AM05 predicts that Zr substituting for Ti (site 2 of 2) in Ti4TaV3C4 in R3m (1 in 8) (remark: doubtful: it includes the strain energy of another functional's geometry) has a substitutional energy of 0.32 eV. r²SCAN+D3(BJ) gives a Vac(Zn)^{0} center in ZnTe in #166 (cell size N_atoms = 28) a largest displacement magnitude among host-lattice atoms of 0.225 Å. DFT (LDA) gives the (100) surface of AgCd2GaSe4 in #121 (film thickness 6.0 Å) an IP of 5.70 eV. r²SCAN+D3(BJ)-ATM gives a H(i)^{0} center in SrCa2CuF8 in #2 (cell size N_atoms = 36) a M_tot per cell of 2 μB and a largest local spin magnetic moment μ_spin of 0.641 μB. hybrid DFT (HSE06) gives VCo2NiSi5 in #156 a density of states within about 0.4 eV of the Fermi energy of 0.179 states/eV per atom. SevenNet-l3i5 (machine-learned potential) predicts that the (110) surface of CrNiN2 in #122 (film thickness 4.5 Å) has a surface energy per unit area of 1.11 J/m². DFT-PBEsol predicts that As substituting for Si (site 3 of 3) in Ti13Si3 in Pmm2 (1 in 6) (remark: doubtful: the cell may not be fully relaxed) has a density of states within about 0.4 eV of the Fermi energy of 1.121 states/eV per atom. DFT (r2SCAN) predicts that the (10-10) surface of Nb4V2C3 in P31m (13.7 Å film) has a surface energy per unit area of 3.17 J/m².